Calculated properties

PBEsol predicts that BaO3Sr2 (Immm) has a lowest optical phonon at the zone centre (negative if imaginary) of -190.8 cm⁻¹, a mean electronic relative permittivity of 4.112 and a long-wavelength refractive index (mean over directions) of 2.028.
HSE06+D3 gives alpha-As2Te3 (C2/m) (+1% biaxial strain in the (001) plane) a computed smallest direct gap of 0.821 eV, an energy relative to the unstrained cell of 0.970 meV/atom and a mean in-plane stress, positive in tension of 0.554 GPa. In experiments on unstrained As2Te3 (monoclinic, C2/m), the band gap is 1.0 eV (0 K).
PET-MAD-S 1.6 (machine-learned potential) gives AlAs2In4P3 (R3m) a lowest optical phonon at the zone centre (negative if imaginary) of 35.22 cm⁻¹, a mean lattice thermal conductivity at 300 K of 19.91 W/(m K), a lattice thermal conductivity across the c axis at 300 K of 22.05 W/(m K), a lattice thermal conductivity along the c axis at 300 K of 15.64 W/(m K) and a mean lattice thermal conductivity at 300 K with a single isotope of each element of 19.95 W/(m K).
HSE06 predicts that AuCu4InSn2 (Pmm2) (remark: doubtful: it relaxed to a cell whose proportions differ from the given one's by over 8%) has a computed band gap of 0.00 eV.
HSE06 gives Z phase (CrNTa) a bulk modulus of 333 GPa.
SevenNet-l3i5 (machine-learned potential) gives Sc2Zn2Zr (I4/mmm) a shear modulus (Hill average) of 20.85 GPa, a Young's modulus (Hill average) of 56.71 GPa, an elastic constant C11 of 90.47 GPa, an elastic constant C12 of 50.59 GPa, an elastic constant C13 of 60.93 GPa and an elastic constant C33 of 82.80 GPa.
PBEsol gives RbBaSb (F-43m) an electron effective mass of 0.22 electron masses.
PBEsol predicts that Hf2CO (I41/amd) has a phonon-limited resistivity at 300 K of 17.1 μΩ cm.
HSE06 predicts that In3Al2GaSb6 (P31m) has a hole mass (harmonic mean over directions) of 0.129 m_e.
PBEsol predicts that Cu2Se2SiTe (Imm2) has a formation energy of -0.20 eV per atom.
PBEsol predicts that ZrTe2 (P21/m) has an elastic Debye temperature of 201.9 K.
r2SCAN gives TeZr5 (Cmmm) (at 8 GPa) (remark: without LO-TO splitting) a highest zone-center phonon of 212 cm⁻¹.
PBEsol predicts that C2GePb2Sn (P3m1) has a volume of 21.1 Å³ per atom.
MS0 predicts that WCo2 (Fd-3m) has a density of states within about 0.2 eV of the Fermi level of 0.997 states/eV per atom, a spin polarisation near the Fermi level of 13.05 % and a largest spin moment on one atom of 1.495 μB.
PBEsol predicts that Mo2MnVPt4 (Cmmm) has a density of states within about 0.2 eV of the Fermi level of 0.779 states/eV per atom, a spin polarisation near the Fermi level of 9.30 %, a shear modulus (Hill average) of 145.5 GPa, a Young's modulus (Hill average) of 370.3 GPa, a largest spin moment on one atom of 2.861 μB and a Poisson's ratio (Hill average) of 0.272.
MACE-MPA-0 (machine-learned potential) gives C4Ca3Mn (C2/m) a lowest optical phonon at the zone centre (negative if imaginary) of 88.04 cm⁻¹.
PET-OMAD-S (machine-learned potential) gives CdPbSe4Sn2 (P2/m) (+1.6% biaxial strain in the (001) plane) a volume of 26.1 Å³ per atom.
DD-RSH-CAM gives 8H-SZn (P63mc) (at 12 GPa) a computed band gap of 4.69 eV. In the lab, SZn (8H, P63mc) at ambient pressure shows a band gap of 3.83 eV.
r2SCAN gives O4SiZn2 (I-42m) (at 6 GPa) a change in volume of -4.786 %.
r2SCAN predicts that Al5N2PSb2 (Imm2) has a formation energy of -0.42 eV per atom.
PET-OMat-S (machine-learned potential) gives CoIr2Si6 (P-3m1) a formation energy of -0.46 eV per atom.
r2SCAN gives Sn2SiGe5 (Cm) a mean distance from Si to its 4 nearest neighbours of 2.481 Å and a mean distance from Ge to its 4 nearest neighbours of 2.523 Å.
PBEsol gives SnV6W (Pm-3) a density of states within about 0.2 eV of the Fermi level of 0.838 states/eV per atom, a shear modulus (Hill average) of 84.86 GPa, a Young's modulus (Hill average) of 222.7 GPa, an elastic constant C11 of 327.1 GPa, an elastic constant C12 of 132.9 GPa and an elastic constant C44 of 77.57 GPa.
AM05 gives Ca2AuO2Br (R-3m) (-4.5% biaxial strain in the (0001) plane) a volume of 18.5 Å³ per atom.
PBEsol gives Ca2GaIrRuSi (Pmm2) (+2.25% shear strain between [010] and [100]) a density of states within about 0.2 eV of the Fermi level of 0.317 states/eV per atom, an energy relative to the unstrained cell of 2.401 meV/atom and a shear stress of 1.694 GPa.
MACE-MPA-0 (machine-learned potential) predicts that CaMn2NSi2 (I4/mmm) (remark: not the ground state) has a shear modulus (Hill average) of 42.95 GPa, a Young's modulus (Hill average) of 116.7 GPa, an elastic constant C11 of 138.1 GPa, an elastic constant C12 of 117.6 GPa, an elastic constant C13 of 116.0 GPa and an elastic constant C33 of 359.5 GPa.
HSE06 gives PtWZr6 (I4/mmm) (-2.4% uniaxial strain along [110], other dimensions held) (remark: without LO-TO splitting) a highest zone-center phonon of 213 cm⁻¹.
vdW-DF3-opt2 predicts that Ba3SeTe2 (Immm) has a hole mass (harmonic mean over directions) of 0.410 m_e.
r2SCAN predicts that Cu3Ga (Pm-3m) has a lattice constant a of 3.649 Å, a density of 8.901 g/cm³, a mean distance to the nearest neighbour of 2.580 Å and a mean distance from Cu to its 12 nearest neighbours of 2.580 Å.
MACE-MPA-0 (machine-learned potential) gives Ga2Pd4ScZn (P4/mmm) (remark: doubtful: it relaxed to a cell whose proportions differ from the given one's by over 8%) a bulk modulus of 130 GPa.
r2SCAN+SOC predicts that Al3PtTi2 (Cmmm) has a formation energy of -0.72 eV per atom.
r2SCAN+D4 predicts that In5N4P (R3m) (-1.5% uniaxial strain along [0001]) has a computed band gap of 0.00 eV.